DFT-PBEsol predicts that the (101̄0) Y₃PtAl₃Ge₂ surface (P6̄2m, #189) (6.0-Å-thick slab) has a surface energy of 1.29 J/m2.
r²SCAN+SOC gives a neutral interstitial N atom (Nᵢ) in WMo₉Ge₆ (C2, #5) (32-atom supercell, elemental reference states) (remark: doubtful: it includes the strain energy of another functional's geometry) a formation energy of 1.52 eV.
MACE-MPA-0 (machine-learned potential) predicts that WRh₄Pt₄ (I4/mmm, #139) has a volume of 15.0 Å³/atom.
r²SCAN+D3(BJ) gives a nanosheet of NbO₂I (Pnma, #62) (1 ML) a formation energy of -2.31 eV/atom.
DFT-PBEsol gives the (11-20) surface of InAl3As2Sb2 (P3m1) (6.4 Å film) an electron affinity of 4.51 eV.
MACE-MPA-0 (machine-learned potential) gives V₃Nb₂Cr₂ (C2/m, #12) a shear modulus (Hill average) of 41.27 GPa, a Young's modulus (Hill average) of 115.6 GPa, a highest zone-centre vibration of the computed cell of 281.3 cm⁻¹, a Poisson's ratio (Hill average) of 0.401, a longitudinal speed of sound in a polycrystal of 5.830 km/s and a transverse speed of sound in a polycrystal of 2.370 km/s.
GAM gives a neutral H interstitial in PbCd5S2Se4 (Cm) (36-atom cell, from the pure elements) (remark: doubtful: it includes the strain energy of another functional's geometry) a formation energy of 1.30 eV.
DFT-PBEsol gives a neutral Ga vacancy (site 6 of 7) in Ga7PSb6 (P1) (28-atom cell, from the pure elements) a formation energy of 1.85 eV.
DFT (r2SCAN) predicts that Cs₃BAs₂ (C2/c, #15) has a calculated band gap of 1.93 eV. In the lab, Cs3BAs2 (monoclinic) shows a band gap of 1.8 eV (single crystal).
PET-OMat-S (machine-learned potential) gives GaAlSe3 (Cc) an elastic Debye temperature of 244.3 K.
MACE-MPA-0 (machine-learned potential) predicts that Ag3Cu (R-3m) has an elastic constant C44 of 24.10 GPa, a Poisson's ratio (Hill average) of 0.358, a longitudinal speed of sound in a polycrystal of 3.634 km/s, a transverse speed of sound in a polycrystal of 1.708 km/s and an elastic Debye temperature of 224.2 K.
DFT (r2SCAN) predicts that S substituting for N in W2N (P63/mmc) (1 in 8) has a density of states within about 0.4 eV of the Fermi level of 0.527 states/eV per atom.
BEEF-vdW gives the (010) Na₂HgF₄ surface (C2/m, #12) (8.5-Å-thick slab) an electron affinity of 4.30 eV.
MACE-MPA-0+D3(BJ) (machine-learned potential) predicts that Sr₄BiTe₂Br (I4/mmm, #139) has an elastic constant C44 of 14.44 GPa, a Poisson's ratio (Hill average) of 0.264, a longitudinal speed of sound in a polycrystal of 3.511 km/s, a transverse speed of sound in a polycrystal of 1.990 km/s and an elastic Debye temperature of 199.1 K.
DFT-PBEsol gives a substitutional P impurity at the C site (P_C) in beta-Mn-type Mo₃Al₂C (1-in-4 replacement) a substitution energy of -0.13 eV.
rVV10 gives ZrTaSn2Se8 (P2/m) a bulk modulus of 34 GPa.